Within PBEsol+D3, a Sn substitutional on Bi (Sn_Bi) (next to 6 Se) in Bi2 Sb2 Se3 Te3 [Cm, #8] (1 in 6) (remark: doubtful: it includes the strain energy of another functional's geometry) is found to have an energy of substitution of 0.05 eV.
Ga substituting for Si in Ti5Si3 [P63/mcm] (1 in 12) was studied in revPBE (remark: doubtful: it includes the strain energy of another functional's geometry), where its energy of substitution equals 0.91 eV.
A Ta substitutional on Nb (Ta_Nb) in C1 Nb2 P1 [P6_3/mmc, #194] (1 in 16) was studied in r²SCAN, where its energy of substitution equals 0.12 eV.
Within LDA, a Ga substitutional on Ge (Ga_Ge) (site 2 of 6) in Ge3 Si1 [P3m1, #156] (1 in 24) is found to have an energy of substitution of 0.26 eV.